Simulation summary

[DFT (r2SCAN)] ZrIn2Al(100) surface (space group I4/mmm), 10.3 Å slab: mean nearest-neighbor separation = 2.933 Å, film thickness (nucleus to nucleus) = 8.688 Å, shortest nearest-neighbor distance = 2.845 Å